[DFT-HSE06] zinc selenide (ZnSe), phosphorus substituting for zinc, charge +1 (remark: from a small supercell, whose images affect the defect strongly; rough, as an atom is too loosely held to be harmonic): onsite force constant Φ_ii of the phosphorus atom along any direction = 6.7 eV/Å²